Computed values

Formula  Space group  Case  Functional  Remark  Total magnetic moment per cell [μ_B]  Highest spin magnetic moment among all atomic sites [μ_B]
Al6C3N2  R-3m  Nb substituting for Al (next to 1 N), 1 in 24  LDA  doubtful: the moment doesn't fit the electron count, so bands are partly filled on this k-mesh  0.735  0.335